{"compound": "dangling bond on a germanium atom with two Ge and one O nearest neighbors, in the vicinity of the GeO2/Ge(001) interface", "system": "0.9 Å into the Ge from interface 1, total charge 0, reaction: among the atoms of Ge-H + HCl, a step that breaks Ge-H and O-H and forms Ge-Cl and H-H", "method": "HISS", "remark": "one path at one site in one model; not checked against measurements", "initial-state energy relative to the isolated neutral passivated site and gas-phase HCl [eV]": 0.69}